| Crystal | Space group | Case | Theory | Energy relative to the unstrained structure [meV atom⁻¹] | Mean in-plane stress (negative in compression) [GPa] |
|---|---|---|---|---|---|
| ZrWSn2Se4S4 | C2/m | +1.5% biaxial strain in the (100) plane | DFT-r2SCAN | 2.232 | 0.998 |
| Ca2H2ClBr | P4mm | -2% biaxial strain in the (001) plane | PET-MAD-S 1.6+D3(BJ) (machine-learned potential) | 3.093 | -1.463 |